DFT results

We ran scalar-relativistic MP2 on an isolated pair of neutral Kr and La atoms (lowest electronic state found, relative to the separate atoms) (remark: not checked against measurements) and found that its energy relative to the separated atoms at R = 1.6 Å is 32.24 eV, its energy relative to the separated atoms at R = 1.8 Å is 16.39 eV, its energy relative to the separated atoms at R = 2 Å is 8.432 eV, its energy relative to the separated atoms at R = 2.4 Å is 2.238 eV, its energy relative to the separated atoms at R = 2.6 Å is 1.107 eV and its energy relative to the separated atoms at R = 2.8 Å is 0.568 eV. We ran scalar-relativistic Hartree-Fock on the nitrogen–gold neutral-atom pair in isolation (state: lowest found, energy reference: free atoms) (remark: not checked against measurements) and found that its energy relative to the separated atoms at R = 0.5 Å is 859.1 eV, its energy relative to the separated atoms at R = 0.6 Å is 473.8 eV, its energy relative to the separated atoms at R = 0.7 Å is 266.2 eV, its energy relative to the separated atoms at R = 0.8 Å is 153.9 eV, its energy relative to the separated atoms at R = 0.9 Å is 91.65 eV and its energy relative to the separated atoms at R = 1 Å is 55.76 eV. We ran scalar-relativistic r2SCAN on the phosphorus–cobalt neutral-atom pair in isolation (state: lowest found, energy reference: free atoms) (remark: not checked against measurements) and found that its energy relative to the separated atoms at R = 0.5 Å is 795.3 eV, its energy relative to the separated atoms at R = 0.6 Å is 459.5 eV and its energy relative to the separated atoms at R = 0.7 Å is 269.2 eV. We ran scalar-relativistic PBE0 on the oxygen–rhenium neutral-atom pair in isolation (state: lowest found, energy reference: free atoms) (remark: not checked against measurements) and found that its energy relative to the separated atoms at R = 0.2 Å is 9375.9 eV, its energy relative to the separated atoms at R = 0.25 Å is 5749.6 eV, its energy relative to the separated atoms at R = 0.3 Å is 3729.1 eV, its energy relative to the separated atoms at R = 0.35 Å is 2484.7 eV, its energy relative to the separated atoms at R = 0.4 Å is 1709.1 eV and its energy relative to the separated atoms at R = 0.45 Å is 1212.7 eV. We ran scalar-relativistic r2SCAN on the bromine–cesium neutral-atom pair in isolation (state: lowest found, energy reference: free atoms) (remark: not checked against measurements) and found that its energy relative to the separated atoms at R = 1.3 Å is 81.70 eV, its energy relative to the separated atoms at R = 1.4 Å is 57.26 eV, its energy relative to the separated atoms at R = 1.5 Å is 40.16 eV, its energy relative to the separated atoms at R = 1.6 Å is 28.17 eV, its energy relative to the separated atoms at R = 1.8 Å is 13.24 eV and its energy relative to the separated atoms at R = 2 Å is 4.947 eV. We ran scalar-relativistic r2SCAN on the sulfur–manganese neutral-atom pair in isolation (state: lowest found, energy reference: free atoms) (remark: not checked against measurements) and found that its energy relative to the separated atoms at R = 0.2 Å is 7683.5 eV, its energy relative to the separated atoms at R = 0.25 Å is 4895.7 eV, its energy relative to the separated atoms at R = 0.3 Å is 3205.0 eV, its energy relative to the separated atoms at R = 0.35 Å is 2179.2 eV, its energy relative to the separated atoms at R = 0.4 Å is 1530.4 eV and its energy relative to the separated atoms at R = 0.45 Å is 1101.9 eV. We ran scalar-relativistic ωB97M-V on the nitrogen–nickel neutral-atom pair in isolation (state: lowest found, energy reference: free atoms) (remark: not checked against measurements) and found that its energy relative to the separated atoms at R = 0.125 Å is 9503.5 eV, its energy relative to the separated atoms at R = 0.15 Å is 6877.7 eV, its energy relative to the separated atoms at R = 0.2 Å is 3898.3 eV, its energy relative to the separated atoms at R = 0.25 Å is 2402.6 eV, its energy relative to the separated atoms at R = 0.3 Å is 1588.7 eV and its energy relative to the separated atoms at R = 0.35 Å is 1106.2 eV. We ran scalar-relativistic r2SCAN on the magnesium–sulfur neutral-atom pair in isolation (state: lowest found, energy reference: free atoms) (remark: not checked against measurements) and found that its energy relative to the separated atoms at R = 0.9 Å is 72.77 eV, its energy relative to the separated atoms at R = 1 Å is 49.35 eV, its energy relative to the separated atoms at R = 1.1 Å is 34.14 eV, its energy relative to the separated atoms at R = 1.2 Å is 23.54 eV, its energy relative to the separated atoms at R = 1.3 Å is 15.72 eV and its energy relative to the separated atoms at R = 1.4 Å is 9.839 eV. We ran scalar-relativistic ωB97M-V on the tungsten–thallium neutral-atom pair in isolation (state: lowest found, energy reference: free atoms) (remark: not checked against measurements) and found that its energy relative to the separated atoms at R = 0.45 Å is 7880.3 eV, its energy relative to the separated atoms at R = 0.5 Å is 5492.6 eV, its energy relative to the separated atoms at R = 0.6 Å is 2821.3 eV, its energy relative to the separated atoms at R = 0.7 Å is 1566.8 eV, its energy relative to the separated atoms at R = 0.8 Å is 909.6 eV and its energy relative to the separated atoms at R = 0.9 Å is 546.8 eV. When an isolated pair of neutral Y and Pt atoms (lowest electronic state found, relative to the separate atoms) is calculated with scalar-relativistic CCSD(T) (remark: not checked against measurements; lacks spin-orbit coupling, which matters here), the energy relative to the separated atoms at R = 1.8 Å is -0.218 eV and the energy relative to the separated atoms at R = 2 Å is -3.961 eV. We ran scalar-relativistic LDA on the cobalt–rhodium neutral-atom pair in isolation (state: lowest found, energy reference: free atoms) (remark: not checked against measurements) and found that its energy relative to the separated atoms at R = 0.3 Å is 7780.9 eV, its energy relative to the separated atoms at R = 0.35 Å is 5223.2 eV, its energy relative to the separated atoms at R = 0.4 Å is 3620.8 eV, its energy relative to the separated atoms at R = 0.45 Å is 2584.4 eV, its energy relative to the separated atoms at R = 0.5 Å is 1896.7 eV and its energy relative to the separated atoms at R = 0.6 Å is 1008.7 eV. We ran scalar-relativistic MP2 on the tellurium–thallium neutral-atom pair in isolation (state: lowest found, energy reference: free atoms) (remark: not checked against measurements) and found that its energy relative to the separated atoms at R = 0.9 Å is 577.6 eV, its energy relative to the separated atoms at R = 1 Å is 365.7 eV and its energy relative to the separated atoms at R = 1.1 Å is 232.8 eV. We ran scalar-relativistic LDA on an isolated pair of neutral B and Na atoms (lowest electronic state found, relative to the separate atoms) (remark: not checked against measurements) and found that its energy relative to the separated atoms at R = 0.05 Å is 11363.3 eV, its energy relative to the separated atoms at R = 0.07 Å is 7276.4 eV, its energy relative to the separated atoms at R = 0.1 Å is 4356.4 eV, its energy relative to the separated atoms at R = 0.125 Å is 3065.4 eV, its energy relative to the separated atoms at R = 0.15 Å is 2253.3 eV and its energy relative to the separated atoms at R = 0.2 Å is 1339.9 eV. When an isolated pair of neutral Mg and Co atoms (lowest electronic state found, relative to the separate atoms) is calculated with scalar-relativistic MP2 (remark: not checked against measurements; far from CCSD(T), as second order isn't enough), the energy relative to the separated atoms at R = 1.3 Å is 12.84 eV, the energy relative to the separated atoms at R = 1.4 Å is 8.317 eV and the energy relative to the separated atoms at R = 1.8 Å is 0.381 eV. When an isolated pair of neutral Na and Pb atoms (lowest electronic state found, relative to the separate atoms) is calculated with scalar-relativistic Hartree-Fock (remark: not checked against measurements; lacks spin-orbit coupling, which matters here), the energy relative to the separated atoms at R = 1.5 Å is 16.45 eV, the energy relative to the separated atoms at R = 1.6 Å is 11.55 eV, the energy relative to the separated atoms at R = 1.8 Å is 5.727 eV, the energy relative to the separated atoms at R = 2 Å is 2.645 eV, the energy relative to the separated atoms at R = 2.2 Å is 0.945 eV and the energy relative to the separated atoms at R = 2.4 Å is 0.021 eV. When the neon–barium neutral-atom pair in isolation (state: lowest found, energy reference: free atoms) is calculated with scalar-relativistic PBE0 (remark: not checked against measurements), the energy relative to the separated atoms at R = 0.2 Å is 9813.8 eV, the energy relative to the separated atoms at R = 0.25 Å is 6043.0 eV, the energy relative to the separated atoms at R = 0.3 Å is 4012.1 eV, the energy relative to the separated atoms at R = 0.4 Å is 1978.6 eV, the energy relative to the separated atoms at R = 0.45 Å is 1428.7 eV and the energy relative to the separated atoms at R = 0.5 Å is 1056.7 eV. When the boron–yttrium neutral-atom pair in isolation (state: lowest found, energy reference: free atoms) is calculated with scalar-relativistic MP2 (remark: not checked against measurements), the energy relative to the separated atoms at R = 1.5 Å is 2.741 eV, the energy relative to the separated atoms at R = 1.6 Å is 1.106 eV, the energy relative to the separated atoms at R = 1.8 Å is -0.629 eV and the energy relative to the separated atoms at R = 2 Å is -1.899 eV. We ran scalar-relativistic LDA on an isolated pair of neutral K atoms (lowest electronic state found, relative to the separate atoms) (remark: not checked against measurements) and found that its energy relative to the separated atoms at R = 1.1 Å is 66.51 eV, its energy relative to the separated atoms at R = 1.2 Å is 47.92 eV, its energy relative to the separated atoms at R = 1.3 Å is 34.47 eV, its energy relative to the separated atoms at R = 1.4 Å is 24.88 eV, its energy relative to the separated atoms at R = 1.5 Å is 17.88 eV and its energy relative to the separated atoms at R = 1.6 Å is 12.77 eV. When the aluminum–thallium neutral-atom pair in isolation (state: lowest found, energy reference: free atoms) is calculated with scalar-relativistic r2SCAN (remark: not checked against measurements), the energy relative to the separated atoms at R = 0.25 Å is 9877.8 eV, the energy relative to the separated atoms at R = 0.3 Å is 6345.0 eV, the energy relative to the separated atoms at R = 0.35 Å is 4282.3 eV, the energy relative to the separated atoms at R = 0.4 Å is 2993.5 eV, the energy relative to the separated atoms at R = 0.45 Å is 2137.6 eV and the energy relative to the separated atoms at R = 0.5 Å is 1553.7 eV. We ran scalar-relativistic LDA on an isolated pair of neutral S and Xe atoms (lowest electronic state found, relative to the separate atoms) (remark: not checked against measurements) and found that its energy relative to the separated atoms at R = 2 Å is 1.134 eV, its energy relative to the separated atoms at R = 2.2 Å is -0.078 eV, its energy relative to the separated atoms at R = 2.4 Å is -0.290 eV, its energy relative to the separated atoms at R = 2.6 Å is -0.104 eV, its energy relative to the separated atoms at R = 2.8 Å is -0.142 eV and its energy relative to the separated atoms at R = 3 Å is -0.214 eV. We ran scalar-relativistic LDA on the helium–indium neutral-atom pair in isolation (state: lowest found, energy reference: free atoms) (remark: not checked against measurements) and found that its energy relative to the separated atoms at R = 0.3 Å is 861.2 eV, its energy relative to the separated atoms at R = 0.35 Å is 593.5 eV, its energy relative to the separated atoms at R = 0.4 Å is 418.7 eV, its energy relative to the separated atoms at R = 0.45 Å is 302.9 eV, its energy relative to the separated atoms at R = 0.5 Å is 224.6 eV and its energy relative to the separated atoms at R = 0.6 Å is 131.8 eV. When the oxygen–iridium neutral-atom pair in isolation (state: lowest found, energy reference: free atoms) is calculated with scalar-relativistic Hartree-Fock (remark: not checked against measurements; lacks spin-orbit coupling, which matters here), the energy relative to the separated atoms at R = 1.4 Å is 3.084 eV and the energy relative to the separated atoms at R = 1.5 Å is 0.694 eV. We ran scalar-relativistic LDA on the gallium–xenon neutral-atom pair in isolation (state: lowest found, energy reference: free atoms) (remark: not checked against measurements) and found that its energy relative to the separated atoms at R = 0.3 Å is 9934.2 eV, its energy relative to the separated atoms at R = 0.35 Å is 6706.7 eV, its energy relative to the separated atoms at R = 0.4 Å is 4715.5 eV, its energy relative to the separated atoms at R = 0.45 Å is 3317.6 eV, its energy relative to the separated atoms at R = 0.5 Å is 2386.2 eV and its energy relative to the separated atoms at R = 0.6 Å is 1334.3 eV. We ran scalar-relativistic PBE0 on an isolated pair of neutral Br and Hg atoms (lowest electronic state found, relative to the separate atoms) (remark: not checked against measurements) and found that its energy relative to the separated atoms at R = 0.8 Å is 621.1 eV, its energy relative to the separated atoms at R = 0.9 Å is 382.1 eV, its energy relative to the separated atoms at R = 1 Å is 237.4 eV, its energy relative to the separated atoms at R = 1.1 Å is 149.8 eV, its energy relative to the separated atoms at R = 1.2 Å is 96.02 eV and its energy relative to the separated atoms at R = 1.3 Å is 62.18 eV.